Calculated properties

Compound & System & Theory & Remark & E_seg,min (from a bulk Si interstitial site, negative if bound) [eV] \\
\hline
interstitial Cu at the Σ7 (321)[-111] symmetric tilt grain boundary in diamond-cubic Si & charge 0, one solute atom per 1.66 nm² & r2SCAN & not checked against measurements & -0.70 \\